Compound, System, Functional, Remark, Result
substitutional fluorine impurity (F_O) in low-density (5.53 g cm⁻³) amorphous InGaZnO4, "O site, original bond lengths Ga–O 1.90 Å, Zn–O 2.02 and 2.12 Å, In–O 2.11 Å, EF at the CBM, referenced to ½F2 and ½O2", HSE06, a learned potential made the glass; not checked against measurements; one site in one model; it settled at another place or with other bonds, formation energy (charge +1) -1.06 eV
"AlCl3* → AlCl2* + Cl* on Br-precovered, Al-terminated Al3Ta(110) (7.2 Br/nm²)", surface cell area 1.4 nm², harmonic transition-state theory on optB88-vdW//rev-vdW-DF2, "the same calculation in rev-vdW-DF2 missed its lab check on clean surfaces' barriers; the layer has a lower arrangement that the search missed; the surface itself rearranges; may include a further rebuilding of the surface; any barrier to entering the layer is left out; may be too fast, as any rise to the separated fragments isn't counted", "log10 of the reaction probability per collision from the gas (300 °C, if the layer doesn't block it) -2.5"
amorphous In-Ga-Zn oxide (In:Ga:Zn = 3:2:1), "Ga atom (neighbours O at 1.86, 1.87 and 1.88 Å; H at 1.57 Å; nearest metal Zn at 3.15 Å; 1.57 Å from the defect) at an O vacancy with one H 3.5 Å away (charge -1; as H on metal; the missing O was bonded to 1 Ga and 3 Zn; the metals nearest to the vacant site are Zn at 1.5 Å, Ga at 1.7 Å, Zn at 2.0 Å, In at 3.3 Å and Ga at 3.5 Å)", LAK on r2SCAN geometries, "such values missed their lab check; a learned potential made the glass; metals trap two of the electrons, and in HSE06 such forms are almost never as stable as charge +1", quadrupole coupling C_Q of ⁷¹Ga -14.8 MHz; field-gradient asymmetry η 0.78
gaseous Nb(SiMe3)Cl4⁻, "doublet, anion of: tetrachloro(trimethylsilyl)niobium", ωB97X-D3(BJ), -, lowest Hirshfeld spin population on one Cl atom 0.00; highest Hirshfeld spin population on one Cl atom 0.07
monoclinic HfO2, "Si incorporated on the Hf sublattice neighboring Si incorporated on the Hf sublattice, total magnetization (μB): 1 for q = -1, 0 for q = -2", r2SCAN, one charge is never the lowest (negative U); such values missed their lab check, "relaxation energy (charge -1, from the geometry of charge -2) 1.20 eV; Huang Rhys factor (charge -1, from the geometry of charge -2) 26; effective phonon energy (charge -1, along the -1/-2 configuration coordinate) 40 meV; relaxation energy (charge -2, from the geometry of charge -1) 0.98 eV; Huang Rhys factor (charge -2, from the geometry of charge -1) 23; effective phonon energy (charge -2, along the -1/-2 configuration coordinate) 36 meV"
InAlP2 (P-4m2) with Ge on 12.5% of the Al sites (1.4×10²¹ cm⁻³), "ordered alloy, periodic array of neutral dopants, at the undoped r2SCAN lattice, no spin-orbit coupling", HSE06 on r2SCAN geometries, not checked against measurements; one dopant per cell can't show mixed charge states, number of free carriers per dopant in the host's bands 0.00
m-ZrO2, "Nb incorporated on the Zr sublattice neighboring La incorporated on the Zr sublattice, charge -1, spin 1/2, about C1 symmetry, nucleus: O with 3 Zr at 2.08 to 2.35 Å, 1 Nb at 2.25 Å and 1 O at 2.39 Å, 2.25 Å from the atom with the most spin", r2SCAN on HSE06 geometries, -, net spin on the atom (in its Voronoi cell) 0.028 electrons
Nb2O5 glass, one triplet O2 molecule, PBE0-D3(BJ) on r2SCAN+rVV10 geometries, not checked against measurements; a learned potential made the glass; the search can miss sites where the gas takes an electron or reacts; in some cells counted from a lower form of the glass, "solution energy at the lowest site (from the free gas, negative if bound, median over 5 cells) 0.02 eV"
"gallium zinc oxide (amorphous, 5 Ga per 1 Zn)", "O atom (bonded to 3 Ga at 1.88 to 1.90 Å), quenched, defect-free, sample ID 3", r2SCAN with semicore states, such values missed their lab check; a learned potential made the glass, quadrupole coupling C_Q of ¹⁷O 5.51 MHz
AlN, "Tc incorporated on the Al sublattice, charge -2, spin 2, about Cs symmetry, nucleus: Al with 4 N at 1.82 to 1.91 Å, 3.33 Å from the atom with the most spin, mean of 2 alike", DD-PBE0 on HSE06 geometries, -, quadrupole coupling eQVzz/h of ²⁷Al -5.48 MHz; net spin on the atom (in its Voronoi cell) 0.010 electrons
"Si(100)-(2×1) slab fully Cl-capped at the dimers, one Cl per dimer atom", "etch step (*Ge)2(*GeCl)SiCl + Cl(g) → (*Ge)(*GeCl)SiCl2 + *Ge• (Cl• breaking the Si-Ge back bond, from the Si side; Ge in place of three of the site's Si neighbours), 1.18 nm² surface cell", r2SCAN+rVV10, its electronic state is in doubt, length of the new Si-Cl bond in the product 2.07 Å
interstitial H in amorphous In-Sn-Zn oxide (In:Sn:Zn = 4:1:1), mean over sites, HSE06 (relaxed in HSE06) + transition-state theory with r2SCAN prefactors, a learned potential made the glass; not checked against measurements; only 5 of 18 sites gave a value; in r2SCAN it would probably ionise first at some sites; a larger cell would probably lower r2SCAN's barrier at most sites, "log10 of the lowest-barrier hop's rate per second (charge -1, from H on metal to a hydroxyl, at 100 °C) 3.6; log10 of the lowest-barrier hop's rate per second (charge -1, from H on metal to a hydroxyl, at 250 °C) 6.4; log10 of the lowest-barrier hop's rate per second (charge -1, from H on metal to a hydroxyl, at 400 °C) 8.1"
"Y silicate Y-O scission by HF2⁻ (Y(OH)2(H2O)-OSi(OH)3 cluster, aqueous phase)", "3 additional explicit water molecules, 1 M etchant, pathway in which the metal first binds the incoming group", PBE0-D3(BJ)/SMD//B3LYP-D4, "this method missed its lab check; includes the metal's uptake of water; the metal may hold too few waters; forms with a further bridge, which can be much lower, were left out", "Gibbs energy of the third transition state relative to the separated reactants (Y-O breaks, 25 °C) -66.8 kJ/mol"
4H-SiC, "vanadium incorporated on the Si sublattice neighboring Mg incorporated on the Si sublattice, 4H polytype, charge +1, spin 1, on the hexagonal site of Si and the quasi-cubic site of Si, about Cs symmetry, nucleus: V with 4 C at 1.82 to 1.97 Å, part of the defect, 3.82 Å from the atom with the most spin", DD-PBE0 on HSE06 geometries, -, net spin on the atom (in its Voronoi cell) -0.010 electrons
product complex for the gas-phase ligand-exchange reaction Ti(CH3)F3 + Al(CH3)3 → Ti(CH3)2F2 + Al(CH3)2F, S = 0, PW6B95-D3(BJ)//ωB97X-D3(BJ), not checked against measurements, enthalpy at 298 K relative to the separated reactants -119.6 kJ/mol
amorphous In-Ga-Zn-O (In:Ga:Zn = 1:3:6), "Zn atom (bonded to 4 O; 2.11 Å from the defect) at an O vacancy (charge +2; the missing O was bonded to 4 Zn; nearest metals Zn at 2.1 Å, Zn at 2.6 Å, Zn at 2.8 Å, Zn at 2.9 Å and Ga at 3.5 Å)", r2SCAN, such values missed their lab check; a learned potential made the glass, quadrupole coupling C_Q of ⁶⁷Zn 29.9 MHz; field-gradient asymmetry η 0.83